Simulation summary

r²SCAN gives EuGdAlO4 in I4mm a modulus of rigidity of 101 GPa and an elastic modulus (E) of 254 GPa.